Calculated properties

formula  space group  theory  formation energy per atom [eV atom⁻¹]
Y5HfN6  C2/m  r2SCAN  -1.98
Ruddlesden–Popper V2Sr3O7  -  r²SCAN+U  -2.98